Calculated properties

Crystal & Space group & Functional & Formation energy E$_{f}$ of the most favorable swap defect between two different elements [eV] \\
\hline
Ag2CdGeS4 & Pmn21 & r²SCAN & 0.20 \\
AgBiTe2 & R-3m & r2SCAN+rVV10 & 0.48 \\
hexagonal K1 Nb1 Te2 & P6$_{3}$/mmc, hexagonal & r2SCAN+rVV10 & 4.10 \\
Ag3AsS4 & Pmn21 & r²SCAN & 2.63 \\
trigonal Rh1 Ta1 Te2 & P3m1, trigonal & r2SCAN+rVV10 & 4.66 \\
MgAgAs-type LuNiSb & - & r²SCAN & 6.70 \\
orthorhombic Cs1 Cu1 Te3 Th1 & Cmcm, orthorhombic & r2SCAN+rVV10 & 2.27 \\